Formula, Symmetry, System, Functional, Remark, Result
FrK₂As(0001) slab, P3̄m1, -, r²SCAN, -, surface energy 0.07 J/m2
BaMo3O10, P21/c, (100) surface, r²SCAN, -, surface energy 0.22 J/m2
Mn₂AlGe₂, Cmmm, -, r²SCAN, -, density 5.53 g/cm³; energy above competing phases 55 meV/atom; cohesive energy 3.70 eV/atom; states at Fermi level 0.29 per eV per atom
CuSiO3, Pmma, -, r2SCAN+U+rVV10, -, shear modulus 32 GPa; Young's modulus 82 GPa
Ti2Ni3Bi3, P-1, -, r2SCAN+rVV10, -, energy of formation -0.26 eV/atom
NaAg₂Cu₂Fe₅Se₁₀, P222, -, r²SCAN, -, density 4.64 g/cm³; energy above competing phases 18 meV/atom; cohesive energy 3.59 eV/atom
Sr₂Ca₃O₅, P4/nmm, -, r²SCAN, -, energy of formation -3.09 eV/atom
Cr₆Pt, R3̄, -, r²SCAN, -, largest atomic moment 2.84 μB; magnetisation 0.00 T; size of the spin polarisation at Fermi level 0.00 %; lead of parallel spins over the best other order -373 meV per magnetic atom
TiSi2N4, Pnma, -, r²SCAN, -, volume 10.0 Å³/atom
FrMoO3F, P4bm, (100) surface, r2SCAN+rVV10, -, surface energy 0.53 J/m2
inverse spinel MgGa2O4, Imma, -, r²SCAN, -, net moment 0.00 μB/atom
Ba₂SiSb₆, C2/m, -, r²SCAN, -, density 5.61 g/cm³; energy above competing phases 42 meV/atom; cohesive energy 3.24 eV/atom; states at Fermi level 0.11 per eV per atom
NiFe₂O₄, I2₁2₁2₁, -, r2SCAN+U, -, lead of parallel spins over the best other order -185 meV per magnetic atom
CuGa2Si2, P63/mmc, -, r²SCAN, -, energy of formation 0.16 eV/atom
AgMn₂AlTe₄, I4̄, -, HSE06, -, theoretical band gap 2.36 eV
NaAgMoO₄(0 0 1) slab, Imma, -, r²SCAN, -, ionization energy 6.06 eV
Fe₆CoPt(2 1 0) slab, Pm3̄, -, r²SCAN, -, work function 4.37 eV
MnFeO3, R3, (2-1-13) surface, r²SCAN, -, surface energy 1.27 J/m2
CsAgMoS₄, P4/n, -, r2SCAN+rVV10, -, density 4.02 g/cm³; energy above competing phases 51 meV/atom; cohesive energy 3.97 eV/atom
Mo₅NiP₂, P1, spin polarisation off, r2SCAN+rVV10, -, density 9.03 g/cm³; cohesive energy 5.63 eV/atom; states at Fermi level 0.564 per eV per atom
MgSb₅, P3m1, -, r2SCAN+rVV10, -, net moment 0.00 μB/atom
Ca2LuY2Co5C5, P42/mmc, -, r²SCAN, -, density 5.64 g/cm³; energy above competing phases 97 meV/atom; cohesive energy 5.42 eV/atom; states at Fermi level 0.55 per eV per atom
CsNiO₂, C2/m, -, r²SCAN, the magnetic order is undecided, largest atomic moment 0.67 μB; magnetisation 0.00 T; lead of parallel spins over the best other order -1 meV per magnetic atom
CoPtGa2Te6, Pm, -, r2SCAN+rVV10, -, density 7.34 g/cm³; energy above competing phases 35 meV/atom; cohesive energy 3.54 eV/atom; states at Fermi level 0.20 per eV per atom